Computed values

| formula | symmetry | functional | formation energy per atom [eV per atom] |
|---|---|---|---|
| monoclinic ordered Hf0.25Zr0.75Se2 | #6 | DFT-PBEsol | -1.30 |